Simulation summary

Compound & System & Method & Remark & q_ads (Bader) [e] & ΔΦ_ads [eV] & Highest adsorbate normal-mode frequency (harmonic approximation) [1/cm] \\
\hline
IrCl3 on Si-precovered Ir(111) (7.8 Si/nm²) & A = 1.03 nm² & rev-vdW-DF2 & the surface itself rearranges; a pose with a barely broken bond is lower; an adsorbed state may be short-lived; it may split as it lands & -1.76 & 0.60 & 306 \\
CH3 adsorbed on Si-terminated PtSi(011) (axes b < a < c) precovered with 3.8 CH3 per nm² & A = 1.58 nm² & rev-vdW-DF2 & - & -0.64 & -0.11 & 3023 \\